RbAgSi2 in P4/mmm; r2SCAN+D3(BJ); hole conductivity effective mass (directional harmonic mean): 0.604 m₀
Ca2MgS3 in P-3m1; DFT-r2SCAN; hole conductivity effective mass (directional harmonic mean): 0.557 m₀
RaTe3 in P-42_1m; mBEEF (remark: doubtful); hole conductivity effective mass (directional harmonic mean): 1.295 m₀
Cd2Zn2SeS3 in C2; TASK; hole conductivity effective mass (directional harmonic mean): 0.418 m₀
ordered CsBa0.5Sr0.5Cl3 in P4/m; DFT-PBEsol (remark: doubtful); hole conductivity effective mass (directional harmonic mean): 1.684 m₀
Li3BaSr2P3 in R32; DFT-PBEsol; hole conductivity effective mass (directional harmonic mean): 0.200 m₀; shear modulus (VRH average): 28.73 GPa; VRH-averaged elastic modulus E: 70.72 GPa; highest zone-center phonon frequency of the computed cell: 418.8 cm^-1; formation energy referenced to the P-6m2 phases of LiSrP and LiBaP: 6.369 meV/atom; Poisson's ratio (Hill): 0.231
CaMgTl2Br3Cl3 in P1; N12; hole conductivity effective mass (directional harmonic mean): 1.660 m₀
Ca3SbBr3 in Pm-3m; DFT-PBEsol; hole conductivity effective mass (directional harmonic mean): 0.305 m₀; shear modulus (VRH average): 20.71 GPa; VRH-averaged elastic modulus E: 51.39 GPa; elastic stiffness c11: 79.40 GPa; elastic stiffness c12: 9.82 GPa
CsAuZnTeSe in C2/m; DFT-r2SCAN; hole conductivity effective mass (directional harmonic mean): 0.720 m₀; highest zone-center phonon frequency of the computed cell: 221.6 cm^-1; formation energy referenced to the Cmme phases of CsAuZnSe2 and CsAuZnTe2: 6.743 meV/atom
Ga6SbAs5 in Cm; DFT-r2SCAN; hole conductivity effective mass (directional harmonic mean): 0.116 m₀; highest zone-center phonon frequency of the computed cell: 271.2 cm^-1; formation energy referenced to the R-3m phases of GaSb and GaAs: 11.44 meV/atom
TlMgScCl6 in P312; DFT-PBEsol; hole conductivity effective mass (directional harmonic mean): 0.736 m₀; shear modulus (VRH average): 8.52 GPa; VRH-averaged elastic modulus E: 22.46 GPa; elastic stiffness c11: 43.13 GPa; elastic stiffness c12: 20.25 GPa
ordered Mg0.5Hg0.5GeP2 in I-4; DFT-r2SCAN; hole conductivity effective mass (directional harmonic mean): 0.270 m₀; highest zone-center phonon frequency of the computed cell: 386.4 cm^-1
Sc2In2Ga3N7 in R3m; r2SCAN+D3(BJ)-ATM; hole conductivity effective mass (directional harmonic mean): 0.609 m₀
KNa3O2 in P-4m2; HLE16 (remark: doubtful); hole conductivity effective mass (directional harmonic mean): 6.212 m₀
CsNaTeBr4Cl2 in C2; DFT-r2SCAN (remark: doubtful); hole conductivity effective mass (directional harmonic mean): 5.976 m₀
FeRhF6 in R-3; DFT-HSE06 (remark: doubtful); hole conductivity effective mass (directional harmonic mean): 4.043 m₀